formula; symmetry; system; theory; remark; ΔE_sub [eV]
bismuth indium manganese oxide BiInMn2O6; R3, no. 146; substitutional Mg on the Mn site (site 1 of 2), site fraction 1/8; HSE06; doubtful: it includes the strain energy of another functional's geometry; -1.36
Ba2GaNbO6; P4/mmm; N substituting for O (next to 1 Ga and 1 Nb), 1 in 24; PBEsol; -; 5.16
Ca-Cu-Zn compound CaCu8Zn4; C2/m, no. 12; substitutional In on the Zn site, site fraction 1/8; r2SCAN; -; 0.58
Ti4AuAsN2; P-6m2; Ge substituting for As, 1 in 4; HSE06; -; 0.70